## TaPt3 (Pmmn), (021) surface
r²SCAN results
surface energy: 2.2 J/m²

## Lu3Mn4Ge4 (Immm)
r²SCAN results
magnetic moment: 0.0 μB per atom